{"formula": "cesium silver bismuth chloride double perovskite", "case": "-1.5% isotropic strain within the (001) plane", "xc": "r²SCAN", "mean electron mass [m_e]": 0.38}